Formula  System  Functional  Remark  Mean length of the stretching bonds [Å]
α-cristobalite SiO2(101) with 4.9 single silanols per nm²  band of the antisymmetric Hf-Cl stretch of Cl bonded to Hf (the lower in wavenumber of 2 such; one mode per cell) at the reacting site after the step Hf-O-H* + HfCl4 → Hf-O-HfCl3* + HCl (earlier: HfCl4 binds at O-H and loses Cl as HCl, then H2O replaces the grafted group's Cl with OH, releasing HCl (three times)), 1.6 nm² cell  DFT (PBEsol)  the product may have lower forms  2.402
Si(100)-(2×1) with 0.5 ML NH$_2$ and 0.5 ML H (one of each on every dimer, NH$_2$ all on one side of the row)  band of the symmetric N-H stretch of weakly hydrogen-bonded NH2 bonded to Si (one mode per cell) at the reacting site after the step N-H* + SiMe3(NMe2) → N-SiMe3* + HNMe2, in-plane cell area of 1.2 nm²  DFT (PBEsol)  the product may have lower forms  1.024